First-principles data

Ir2LaGeP (space group P4/nmm) | r2SCAN | second-order elastic constant C11 245 GPa | second-order elastic constant C12 137 GPa | second-order elastic constant C13 144 GPa | second-order elastic constant C33 273 GPa | second-order elastic constant C44 91.7 GPa | second-order elastic constant C66 80.4 GPa
Pd3Mg2Si2 (space group R3m) | r2SCAN | second-order elastic constant C11 184 GPa | second-order elastic constant C12 109 GPa | second-order elastic constant C13 81.7 GPa | second-order elastic constant C33 183 GPa | second-order elastic constant C44 43.2 GPa | second-order elastic constant C14 -5.4 GPa
Zr6Rh7Al16 (space group Fm-3m) | r2SCAN | second-order elastic constant C44 99.9 GPa
AlAgMg14 (space group P4/mmm) | r2SCAN | second-order elastic constant C11 72.8 GPa | second-order elastic constant C12 17.2 GPa | second-order elastic constant C13 41.9 GPa | second-order elastic constant C33 45.7 GPa | second-order elastic constant C44 33.2 GPa | second-order elastic constant C66 19.4 GPa
Sr2Au3P (space group Fmmm) | r2SCAN | second-order elastic constant C11 74.8 GPa | second-order elastic constant C12 33.3 GPa | second-order elastic constant C13 37.8 GPa | second-order elastic constant C22 125 GPa | second-order elastic constant C23 78.1 GPa | second-order elastic constant C33 114 GPa
AuSrBaN (space group Cmcm) | r²SCAN+rVV10 | second-order elastic constant C44 13.1 GPa | second-order elastic constant C55 25.5 GPa | second-order elastic constant C66 20.0 GPa
C12H14Cu3I3N4S (space group P-1) | r²SCAN+rVV10 | second-order elastic constant C44 9.6 GPa | second-order elastic constant C55 8.3 GPa | second-order elastic constant C66 8.7 GPa | second-order elastic constant C14 1.6 GPa | second-order elastic constant C15 -2.6 GPa | second-order elastic constant C16 0.4 GPa
Sr2MgIr3Sn4 (space group P-4m2) | r2SCAN | second-order elastic constant C11 119 GPa | second-order elastic constant C12 70.7 GPa | second-order elastic constant C13 82.1 GPa | second-order elastic constant C33 146 GPa | second-order elastic constant C66 25.6 GPa
CuNa2Si4O10 (space group P-1) | r2SCAN | second-order elastic constant C24 5.0 GPa | second-order elastic constant C25 5.4 GPa | second-order elastic constant C26 -8.4 GPa | second-order elastic constant C34 5.6 GPa | second-order elastic constant C35 15.9 GPa | second-order elastic constant C36 -3.9 GPa
FeInCr2O8 (space group C2/m) | r²SCAN+U | second-order elastic constant C11 116 GPa | second-order elastic constant C12 75.1 GPa | second-order elastic constant C13 35.6 GPa | second-order elastic constant C22 230 GPa | second-order elastic constant C23 77.1 GPa | second-order elastic constant C33 141 GPa
B1 LaSb | r²SCAN+rVV10 | second-order elastic constant C11 140 GPa | second-order elastic constant C12 15.9 GPa | second-order elastic constant C44 21.8 GPa
CrV2O6 (space group P-1) | r²SCAN+U | second-order elastic constant C44 39.6 GPa | second-order elastic constant C55 40.0 GPa | second-order elastic constant C66 50.0 GPa | second-order elastic constant C14 -8.8 GPa | second-order elastic constant C15 0.6 GPa | second-order elastic constant C16 10.6 GPa
Cs3BAs2 (space group C2/c) | r²SCAN+rVV10 | second-order elastic constant C46 0.9 GPa
Ba4Ru3O10 (space group Cmce) | r2SCAN | second-order elastic constant C44 51.4 GPa | second-order elastic constant C55 45.7 GPa | second-order elastic constant C66 44.3 GPa
Al8Ag4Ca (space group I4/mmm) | r2SCAN | second-order elastic constant C11 156 GPa | second-order elastic constant C12 58.2 GPa | second-order elastic constant C13 54.1 GPa | second-order elastic constant C33 164 GPa | second-order elastic constant C44 48.9 GPa | second-order elastic constant C66 54.0 GPa
Pb2As3O6Br (space group P2_1/m) | r2SCAN | second-order elastic constant C11 45.7 GPa | second-order elastic constant C12 15.5 GPa | second-order elastic constant C13 17.8 GPa | second-order elastic constant C22 111 GPa | second-order elastic constant C23 15.5 GPa | second-order elastic constant C33 34.7 GPa